formula	symmetry	system	method	remark	surface energy [J/m2]
Rh2Co3Ni(11-20) surface	P3m1	6.4 Å slab	hybrid DFT (HSE06)	doubtful: it includes the strain energy of another functional's geometry	1.9
Ca2RuH6	Fm-3m	(111) surface, 16.4 Å film	hybrid DFT (HSE06)	-	0.6
Ag3In(100) surface	I4/mmm	6.2 Å slab	DFT-PBEsol	-	1.0
AlB2-type hafnium diboride(10-11) surface	P6/mmm	6.4 Å slab	hybrid DFT (HSE06)	doubtful: it includes the strain energy of another functional's geometry	3.2
VRuGa	I4mm	(110) surface, 10.6 Å film	r2SCAN+SOC	doubtful: it includes the strain energy of another functional's geometry	1.8
CsRb4I5	R-3m	(11-20) surface, 10.4 Å film	DFT (r2SCAN)	-	0.2
beta-zinc molybdate(110) surface	-	7.2 Å slab	DFT-PBEsol	-	0.6
SrCaInN(001) surface	Cmcm	9.9 Å slab	BEEF-vdW	doubtful: it includes the strain energy of another functional's geometry	0.6
GaAl2AsSb2(100) surface	I-4m2	6.4 Å slab	hybrid DFT (HSE06)	-	0.7
La2Pd6In(10-11) surface	P-3m1	3.9 Å slab	DFT (r2SCAN)	-	1.1
Rb2NaRhCl6(11-20) surface	P-3m1	10.4 Å slab	PET-OMAD-S (machine-learned potential)	-	0.1
Zr2NbRh	P4/mmm	(110) surface, 11.6 Å film	OFR2	doubtful: it includes the strain energy of another functional's geometry	1.9
Sr2ZrO4(010) surface	Pbam	15.3 Å slab	rigid-ion Morse (force field)	-	1.3
Ru	R-3m	(0001) surface, 10.7 Å film	PET-MAD-S 1.6 (machine-learned potential)	-	2.6
LaPd2Au	Pmma	(001) surface, 13.7 Å film	hybrid DFT (HSE06)	doubtful: it includes the strain energy of another functional's geometry	1.0
ScAuSi(11-20) surface	P-6m2	4.2 Å slab	DFT (LDA)	doubtful: it includes the strain energy of another functional's geometry	1.8
HgGeS(11-20) surface	P3m1	8.9 Å slab	DFT (r2SCAN)	-	0.2
ScSbTe	I4/mmm	(100) surface, 4.1 Å film	DFT (r2SCAN)	-	0.3
Sc5Au4In	P4/mmm	(101) surface, 9.9 Å film	DFT (r2SCAN)	-	1.5
Sc4TiO4Se4(100) surface	C2/m	13.1 Å slab	AM05	doubtful: it includes the strain energy of another functional's geometry	0.8
Sc4CN(010) surface	C2/m	8.1 Å slab	DFT-PBEsol	-	1.9
Fe3RhCo2(110) surface	P4/mmm	8.1 Å slab	DFT (r2SCAN)	doubtful: it includes the strain energy of another functional's geometry	2.4
CoPtNi2	I-4m2	(100) surface, 7.2 Å film	EAM (force field)	-	2.3
Ta2SnSe4(100) surface	Imm2	8.5 Å slab	vdW-DF2	doubtful: it includes the strain energy of another functional's geometry	0.5
WRhNi6(100) surface	I4/mmm	7.3 Å slab	DFT (r2SCAN)	doubtful: it includes the strain energy of another functional's geometry	2.6
Cu4Zn4Al(100) surface	I4/mmm	7.8 Å slab	MS-PBEl	doubtful: it includes the strain energy of another functional's geometry	1.3
MgZr2Ir3(101) surface	P4/mmm	12.4 Å slab	rMS-RPBEl	doubtful: it includes the strain energy of another functional's geometry	2.3
RbSnInCl6(11-20) surface	P312	3.5 Å slab	MS1	doubtful: it includes the strain energy of another functional's geometry	0.1
ScAu3	Pmmn	(100) surface, 4.8 Å film	PET-OMat-S (machine-learned potential)	-	0.8
TiPd	P21/m	(010) surface, 13.6 Å film	DFT (LDA)	doubtful: it includes the strain energy of another functional's geometry	2.2
KCl2	C2/m	(010) surface, 6.5 Å film	HSE12	doubtful: it includes the strain energy of another functional's geometry	0.3
Nb2VAu	P4/mmm	(110) surface, 4.6 Å film	hybrid DFT (HSE06)	doubtful: it includes the strain energy of another functional's geometry	1.9